First-principles data

[HSE06-D3(BJ) on r2SCAN+rVV10 geometries] polar α-In2Se3-type monolayer Ga2Se3 covered with a monolayer of SnS2, (1×1) on (1×1), polar sheet strained to be commensurate, on flipping its out-of-plane polarisation from away to towards SnS2 (remark: not checked against measurements; rough, as the gap is nearly or fully closed): change in the electrostatic potential step ΔV (vacuum above minus vacuum below) = 2.818 V